## clean NiO(100) slab, reaction Ni(OCH3)* + CH3OH(g) → Ni(OCH3)2* + H* (on O) at a top Ni atom (originally bonded to 5 O), 1.38 nm² cell
HSE06-D3(BJ)//r2SCAN+rVV10 results
remark: not checked against measurements; another spin state is close in energy
reaction energy of ligand uptake: -1.27 eV

## clean (010) facet of β-Ga2O3, reaction Ga(OCH3)* + CH3OH(g) → Ga(OCH3)2* + H* (on O) at a top Ga atom (originally bonded to 3 O), 1.37 nm² cell
HSE06-D3(BJ)//r2SCAN+rVV10 results
remark: not checked against measurements; the surface is metastable, as it has a lower form
reaction energy of ligand uptake: -2.69 eV

## ZrF4(-111) in the β phase, reaction Zr(CH3)* + F* + Al(CH3)3(g) → Zr(CH3)2* + AlF(CH3)2(g) at a top Zr atom (originally bonded to 6 F), 1.80 nm² cell
RPBE//r2SCAN+rVV10 results
remark: not checked against measurements
reaction energy of ligand uptake: 0.80 eV

## amorphous AlOF, reaction AlH2* + F* + SiH4(g) → AlH3* + SiH3F(g) at a top Al atom (originally bonded to 4 F and 2 O), in a rebuilt form of the surface, 1.39 nm² cell
rev-vdW-DF2//r2SCAN+rVV10 results
remark: not checked against measurements; a state may be metastable; one site of one small amorphous model
reaction energy of ligand uptake: 2.14 eV

## LaF3(0001) slab, reaction La* + F* + HBr(g) → LaBr* + HF(g) at a top La atom (originally bonded to 9 F), 1.33 nm² cell
r2SCAN+rVV10 results
remark: not checked against measurements
reaction energy of ligand uptake: -0.23 eV

## NiF2(110), reaction Ni(acac)* + F* + Sn(acac)2(g) → Ni(acac)2* + SnF(acac)(g) at a top Ni atom (originally bonded to 5 F), 1.20 nm² cell
HSE06-D3(BJ)//r2SCAN+rVV10 results
remark: not checked against measurements; crowded by its periodic images
reaction energy of ligand uptake: 0.42 eV

## m-HfO2(-111), clean surface, reaction Hf(OiPr)* + iPrOH(g) → Hf(OiPr)2* + H* (on O) at a top Hf atom (originally bonded to 6 O), 1.31 nm² cell
RPBE//r2SCAN+rVV10 results
remark: not checked against measurements
reaction energy of ligand uptake: -0.25 eV

## fluorinated monoclinic HfO2(-111), with 18.3 F per nm², reaction HfBr* + F* + SiBr4(g) → HfBr2* + SiFBr3(g) at a top Hf atom (originally bonded to already come out onto the surface, 6.3 Å from its site, and has 6 F), in a rebuilt form of the surface, 1.31 nm² cell
ωB97M-V//r2SCAN+rVV10 results
remark: not checked against measurements; the surface has many rebuilt forms, and lower ones may exist; the surface is metastable, as it has a lower form
reaction energy of ligand uptake: -0.29 eV

## GaF3(01-12) surface at its five-coordinated site, reaction Ga* + F* + HCl(g) → GaCl* + HF(g) at a top Ga atom (originally bonded to 5 F), 2.01 nm² cell
r2SCAN+rVV10 results
remark: not checked against measurements; a state may be metastable
reaction energy of ligand uptake: -0.05 eV

## fluorinated α-Al2O3(0001), θ(F) = 15.3 nm⁻², reaction Al(acac)2* + F* + Sn(acac)2(g) → Al(acac)3* + SnF(acac)(g) at a top Al atom (originally bonded to 3 O and 3 F), 1.37 nm² cell
r2SCAN+rVV10 results
remark: not checked against measurements; a state may be metastable
reaction energy of ligand uptake: 0.50 eV

## fluorinated ZnO(10-10) in the wurtzite structure, 11.9×10¹⁴ F/cm², reaction Zn(NH3)* + NH3(g) → Zn(NH3)2* at a top Zn atom (originally bonded to 4 F and 1 O), 1.34 nm² cell
ωB97M-V//r2SCAN+rVV10 results
remark: not checked against measurements; the surface is metastable, as it has a lower form
reaction energy of ligand uptake: -1.35 eV

## amorphous HfF4, reaction HfI* + F* + HI(g) → HfI2* + HF(g) at a top Hf atom (originally bonded to 6 F), 1.39 nm² cell
HSE06-D3(BJ)//r2SCAN+rVV10 results
remark: not checked against measurements; one site of one small amorphous model
reaction energy of ligand uptake: 0.25 eV